DFT results

* HgTe<sub>3</sub>Zn<sub>2</sub> (Imm2, no. 44): G0W0 with spin-orbit coupling calculated bandgap 1.3 eV
* Li<sub>2</sub>O<sub>7</sub>Si<sub>3</sub> (Pbcm, no. 57): HSE06 calculated bandgap 7.2 eV
* anti-bixbyite Ca<sub>3</sub>N<sub>2</sub>: HSE06 calculated bandgap 2.1 eV; vs experiment: band gap 1.55 eV (α, anti-bixbyite)
* Cs<sub>2</sub>P<sub>2</sub>Si (Ibam, no. 72): DD-RSH-CAM with spin-orbit coupling calculated bandgap 2.5 eV